| crystal | space group | system | functional | remark | change of the net moment by a vacancy [μB] |
|---|---|---|---|---|---|
| WZr3N6 | Cmc2_1, No. 36 | neutral point defect Va_N | r²SCAN | - | 1 |
| AgCu4Zr | F-43m, No. 216 | neutral point defect Va_Cu | r²SCAN+rVV10 | - | 0.00 |
| GaPtU | P-62m, No. 189 | neutral point defect Va_U | r²SCAN | - | 2.63 |
| BiInO2 | R-3m | neutral In vacancy | r²SCAN+rVV10 | - | 0.00 |
| rocksalt NbC | Fm-3m, No. 225 | neutral point defect Va_C | r²SCAN | - | 0.00 |
| SnK2Se3 | P-1, No. 2 | neutral point defect Va_Sn | r²SCAN+rVV10 | - | 0.00 |
| CaGeO3 | I41/a | neutral O vacancy | r²SCAN | - | 0.00 |
| BiAs | R3m, No. 160 | neutral point defect Va_As | r²SCAN+rVV10 | - | 0.85 |
| HgAg2GeTeSe3 | P1, No. 1 | neutral point defect Va_Ag | r²SCAN | - | 0.00 |
| In2Sr3P4 | Pnnm, No. 58 | neutral point defect Va_Sr | r²SCAN | - | 0.00 |
| CdZnS2 | P-4m2 | neutral Zn vacancy | r²SCAN | - | 0.00 |
| Ba3MgTa2O9 | P-3m1 | neutral Ta vacancy | r²SCAN | - | 1 |
| Cu2Sr4O7 | C2/m, No. 12 | neutral point defect Va_O | r²SCAN | - | 0.88 |
| Zn9Pd2La | I4_1/amd, No. 141 | neutral point defect Va_Zn | r²SCAN | - | 0.00 |
| TaTi2O6 | P4_2/mnm, No. 136 | neutral point defect Va_O | r²SCAN | - | 2 |
| zircon-type ScAsO4 | - | neutral point defect Va_Sc | r²SCAN | - | 1 |
| BeHgSe2 | I-42d, No. 122 | neutral point defect Va_Se | r²SCANh | - | 0.00 |
| La5N4F | Immm, No. 71 | neutral point defect Va_N | r²SCAN | - | 0.00 |
| CdInPSe | R3m | neutral Se vacancy | r²SCAN+rVV10 | - | 0.00 |
| TaLiO2 | P6_3/mmc, No. 194 | neutral point defect Va_O | r²SCAN | - | 0.00 |
| Mg2CdTe3 | Cc | neutral Te vacancy | r²SCAN+rVV10 | - | 0.00 |
| Mn3ZnO7 | R-3, No. 148 | neutral point defect Va_O | r²SCAN | - | 2 |
| Ba4Cu2Sc2O9 | Fmmm | neutral O vacancy | r²SCAN | - | 0.00 |
| MgSb2Te4 | R-3m, No. 166 | neutral point defect Va_Te | r²SCAN+rVV10 | - | 0.00 |
| D024 Pd3Zr | - | neutral point defect Va_Pd | r²SCAN | - | 0.00 |
| BiLiSi2O6 | C2/c, No. 15 | neutral point defect Va_Si | r²SCAN | - | 2 |
| Sc2Sr2O5 | C2/m, No. 12 | neutral point defect Va_O | r²SCAN | - | 0.00 |
| Tb2Pt2Pb | P4/mbm | neutral Tb vacancy | r²SCAN | 4f moments left out | 0.00 |
| Al9Pd2La3 | Immm, No. 71 | neutral point defect Va_Pd | r²SCAN | - | 0.00 |
| Sr4CaO5 | C2/m | neutral O vacancy | r²SCAN | - | 0.00 |
| PtYSi | Pnma, No. 62 | neutral point defect Va_Y | r²SCAN | - | 0.00 |
| tetragonal LaVO4 | I41/amd | neutral O vacancy | HSE | - | 0.00 |